Calculated properties

- chalcopyrite CuAlS2, substitutional Ti impurity at the Cu site, 1 in 8: r2SCAN meta-GGA energy of substitution 0.97 eV
- AgZnPO4 (space group I-4), Sb substituting for P, 1 in 5: AM05 (remark: doubtful: it includes the strain energy of another functional's geometry) energy of substitution 4.89 eV
- CoAsS (space group Pmn21), substitutional Cl impurity at the S site, 1 in 8: DFT-LDA (remark: doubtful: it includes the strain energy of another functional's geometry) energy of substitution 0.96 eV
- TiN3Cl3 (space group P-1), S substituting for Cl (site 2 of 3), 1 in 12: PET-OMat-S+D3(BJ) (machine-learned potential) energy of substitution 2.75 eV
- Ca2BiSbO6 (space group R3), substitutional Pb impurity at the Bi site, 1 in 4: AM05 (remark: doubtful: it includes the strain energy of another functional's geometry) energy of substitution 1.02 eV
- HfZr2N (space group R-3m), O substituting for N, 1 in 7: SevenNet-0 (machine-learned potential) energy of substitution -0.93 eV
- B2 PdCu (space group Pm-3m), Ta substituting for Pd, 1 in 16: BEEF-vdW (remark: doubtful: it includes the strain energy of another functional's geometry) energy of substitution -0.03 eV
- TiTa3RuCo7 (space group R3m), substitutional Fe impurity at the Ru site, 1 in 4: r2SCAN meta-GGA (remark: doubtful) energy of substitution 0.41 eV
- K3ZnF6 (space group I4/m), substitutional Cs impurity at the K site (8-fold site), 1 in 9: r2SCAN meta-GGA energy of substitution 0.01 eV
- B2 PdAl (space group Pm-3m), substitutional Fe impurity at the Pd site, 1 in 16: MACE-MPA-0 (machine-learned potential) energy of substitution 1.07 eV
- Mg2SeTe (space group Cm), substitutional Sb impurity at the Se site (site 2 of 2), 1 in 12: PET-OMat-S+D3(BJ) (machine-learned potential) energy of substitution 2.88 eV
- Zn3In2Ge3N8 (space group Pm), substitutional As impurity at the N site (site 2 of 8), 1 in 16: r2SCAN+rVV10 energy of substitution 1.72 eV
- clinopyroxene MgGeO3 (space group C2/c), substitutional Si impurity at the Ge site, 1 in 8: r2SCAN meta-GGA energy of substitution -3.47 eV
- PuSe (space group Fm-3m), Hf substituting for Pu, 1 in 16: PET-OMat-S (machine-learned potential) energy of substitution 1.79 eV
- Sc3Te4 (space group Cmmm), substitutional Br impurity at the Te site (5-fold site), 1 in 16: r2SCAN+SOC (remark: doubtful: it includes the strain energy of another functional's geometry) energy of substitution 0.13 eV
- IrSn2 (space group Fm-3m), substitutional As impurity at the Sn site, 1 in 16: rev-vdW-DF2 (remark: doubtful: it includes the strain energy of another functional's geometry) energy of substitution 0.31 eV
- purple plague (AuAl2), substitutional Na impurity at the Al site, 1 in 32: r2SCAN+SOC (remark: doubtful) energy of substitution 1.39 eV
- Hf5Zr2C3N4 (space group Cm), substitutional S impurity at the N site (site 3 of 4), 1 in 12: HSE06 hybrid DFT energy of substitution 1.88 eV
- fluorite-type PtIn2, substitutional Pd impurity at the In site, 1 in 16: r2SCAN meta-GGA (remark: doubtful) energy of substitution 0.59 eV
- V2GaC (space group P63/mmc), S substituting for C, 1 in 8: SevenNet-0 (machine-learned potential) energy of substitution 0.46 eV
- Sc2Rh5B2Si (space group P4/mbm), substitutional Bi impurity at the Si site, 1 in 4: r2SCAN+SOC energy of substitution 2.51 eV
- Ca2Au3Ga4Al (space group C222), substitutional In impurity at the Ga site (site 2 of 3), 1 in 12: DFT (PBEsol) energy of substitution 0.24 eV
- 2H-NbS2, substitutional Se impurity at the S site, 1 in 16: rVV10 energy of substitution 0.49 eV
- ThPbI6 (space group P-31c), substitutional S impurity at the I site, 1 in 24: r2SCAN meta-GGA energy of substitution 1.87 eV
- BaPd6Sb4 (space group P-6m2), As substituting for Sb (9-fold site), 1 in 12: DFT-LDA (remark: doubtful: it includes the strain energy of another functional's geometry) energy of substitution 0.39 eV
- BaHfS3 (space group Cmmm), Nb substituting for Hf, 1 in 6: r2SCAN meta-GGA energy of substitution 2.37 eV
- MgPt7Sb2P2 (space group C2/m), Ge substituting for Sb, 1 in 8: HSE06 hybrid DFT energy of substitution 0.60 eV
- Ag2ZnAlF7 (space group Imma), Hg substituting for Ag (8-fold site), 1 in 8: r2SCAN meta-GGA energy of substitution 0.86 eV
- La2Pd4Ga3Al (space group C222), substitutional Ni impurity at the Pd site (site 1 of 3), 1 in 12: MACE-MPA-0 (machine-learned potential) (remark: doubtful) energy of substitution 0.72 eV
- hexagonal Ti3Sn, substitutional Ni impurity at the Sn site, 1 in 6: r2SCAN meta-GGA energy of substitution 1.48 eV
- Au2Ag (space group I4/mmm), substitutional Cd impurity at the Ag site, 1 in 9: r2SCAN meta-GGA energy of substitution -0.32 eV
- FeSi-type RuSi, substitutional Re impurity at the Ru site, 1 in 16: SevenNet-l3i5 (machine-learned potential) energy of substitution 0.64 eV